{"formula": "tantalum carbide", "sg": "Fm3̄m, #225", "case": "Ta diffusion via vacancies, self-diffusion", "xc": "PBEsol on r²SCAN geometries", "remark": "not checked against measurements; activation energies built on it missed their lab check", "activation energy for migration in three dimensions [eV]": 5.70}
{"formula": "Σ17 (410)[001] STGB in CsCl-type RhAl", "xc": "GGA-PBEsol", "remark": "not checked against measurements", "specific grain boundary energy [J m⁻²]": 1.499}
{"formula": "amorphous SiO2 with 4.1 OH per nm²", "case": "band of the wag of CH2 bonded to C and N (mixed with the umbrella of CH3 bonded to C; 3 modes per cell) at the reacting site after the step O-H* + Hf(NEtMe)4 → O-Hf(NEtMe)3* + HNEtMe, 1.5 nm² cell", "xc": "r²SCAN+rVV10", "remark": "such values missed their lab check in r2SCAN+rVV10; one small patch, and a learned potential made the glass; the product may have lower forms", "harmonic vibrational frequency (intensity-weighted average) [1/cm]": 1366}
{"formula": "TaBr₅ adsorbate on Al-terminated Al₃Ta(110) bearing 7.2 Br atoms nm⁻²", "case": "periodic surface cell of 1.4 square nanometres", "xc": "rev-vdW-DF2", "remark": "the surface itself rearranges; may include a further rebuilding of the surface", "length of the longest Ta-Br bond within the adsorbed species [Å]": 2.50}